Simulation summary

Within HSE06, a neutral Pt vacancy (next to 4 Ga and 8 Pt) in TaPt6Ga in P4/mmm (32-atom cell) is found to have a density of states within about 0.4 eV of the Fermi energy of 0.184 states/eV per atom.
A neutral copper vacancy defect (Vac_Cu) in orthorhombic AgCu2GaS4 in Pmn21 (simulation box of 32 atoms) was studied in PBEsol, where its density of states within about 0.4 eV of the Fermi energy equals 0.689 states/eV per atom.